Computed values

compound  symmetry  system  functional  remark  result
BeAg2GeS4  I-42m  -  GGA-PBEsol  -  C13 64.20 GPa; C33 123.6 GPa; C44 34.41 GPa; isotropic Poisson ratio (VRH) 0.340; polycrystalline longitudinal elastic wave velocity v_l 4.883 km s⁻¹; polycrystalline shear wave velocity 2.407 km s⁻¹
Fr2K2OCl2  I4/mmm  -  HSE  -  lowest Γ-point phonon frequency excluding acoustic modes (imaginary reported as negative) 28.53 cm^-1
MnPdNi2  C2/m  -  HSE  doubtful: it relaxed to a cell whose proportions differ from the given one's by over 8%  DOS near E_F (about ±0.4 eV) 0.307 states/eV per atom; spin polarisation near the Fermi level -25.36 %; maximum spin magnetic moment on a single atom 4.260 μB
Ni3In2Bi  P6/mmm  -  AM05  -  cell volume per atom 17 A^3/atom
Ba2Sr4Ni2SO7  P-1  -  HSE  -  net magnetic moment μ 0.2 μB per atom
Cd5SSe3Te  R3m  -2.4% uniaxial strain along [11-20]  HSE  -  calculated minimum direct energy gap 0.663 eV; energy difference ΔE with respect to the unstrained lattice 2.564 meV/atom; uniaxial stress (+ tensile, − compressive) -1.163 GPa
MgZn4Se3Te2  Cm  -  r²SCAN  -  lattice parameter a 13.83 Å; b-axis length 4.182 Å; lattice parameter c 10.24 Å; mass per unit volume 5.016 g/cc; average nearest-neighbor distance 2.503 Å; ∠(a, c) of the conventional cell 119.6 °
Ta3NbCo4Si4  P-43m  -  GAM  -  polycrystalline shear wave velocity 3.680 km s⁻¹; Debye temperature from elastic constants 500.0 K
MoRuNi2  I-4m2  -  r²SCAN  -  DOS near E_F (about ±0.2 eV) 0.907 states/eV per atom; mean Fermi velocity ⟨v_F⟩ 2.849 10⁵ m/s; intraband plasma frequency ω_p (isotropic average) 4.441 eV; free-carrier plasma energy in the ab plane 4.368 eV; intraband plasma frequency ω_p (E ∥ c) 4.582 eV; ρ × λ (directional average) 9.543 10⁻¹⁶ Ω m²
CdGa2PbAs4  I-42m  -  GGA-PBEsol  -  B_0 58 GPa
Hf3ZrCN3  Immm  -  PET-MAD-S 1.6 (machine-learned potential)  -  E_form -1.8 eV atom⁻¹
Cd3Zn3Se5Te  P3m1  -  PET-MAD-S 1.6 (machine-learned potential)  -  Hill shear modulus 20.01 GPa; modulus of elasticity (Hill average) 53.06 GPa; C11 77.11 GPa; C12 37.55 GPa; C13 33.08 GPa; C33 96.86 GPa
Cd2GeSe4  I-42m  -  GGA-PBEsol  -  lowest Γ-point phonon frequency excluding acoustic modes (imaginary reported as negative) 51.83 cm^-1
GaAl4N5  Immm  uniaxial [010] strain of +1.5%  r²SCAN  -  lowest Γ-point phonon frequency excluding acoustic modes (imaginary reported as negative) 167.4 cm^-1; orientation-averaged phonon thermal conductivity at 300 K 27.49 W m⁻¹ K⁻¹; κ_l,avg (300 K, no isotope scattering) 27.64 W m⁻¹ K⁻¹
Sc2InAlN4  Cmmm  -2% biaxial strain in the (100) plane  r2SCAN0  -  calculated band-gap energy 2.9 eV
Mg2Zn3S4Te  R3m  +0.75% biaxial strain in the (0001) plane  DFT-LDA  -  calculated minimum direct energy gap 0.215 eV
Ta2V2CN  P3m1  -  r²SCAN  -  E_form -0.8 eV atom⁻¹
LiBiCl6  P312  -  HSE  -  lowest Γ-point phonon frequency excluding acoustic modes (imaginary reported as negative) -59.42 cm^-1
Ta5W  C2/m  -  r²SCAN  -  lattice parameter a 10.40 Å; b-axis length 3.259 Å; lattice parameter c 6.588 Å; mass per unit volume 17.07 g/cc; average nearest-neighbor distance 2.800 Å; ∠(a, c) of the conventional cell 108.5 °
Cs2Bi2O5  P1  uniaxial [100] strain of -2.25%  GGA-PBEsol  -  energy difference ΔE with respect to the unstrained lattice 2.228 meV/atom; uniaxial stress (+ tensile, − compressive) -1.321 GPa
La2NiP2  I4/mmm  -  GGA-PBEsol  -  DOS near E_F (about ±0.2 eV) 0.291 states/eV per atom; C11 133.7 GPa; C12 73.01 GPa; C13 3.74 GPa; C33 153.5 GPa; C44 -6.08 GPa
Ti4CuAg  Cmmm  -  r2SCAN+rVV10  -  DOS near E_F (about ±0.2 eV) 0.469 states/eV per atom
ZrRu3B  Pm-3m  fixed TaRu3B cell  HSE03+SOC  -  calculated band-gap energy 0.0 eV
GaAlAs2  C2/m  on the lattice of GaAlP2  r²SCAN  -  calculated minimum direct energy gap 0.661 eV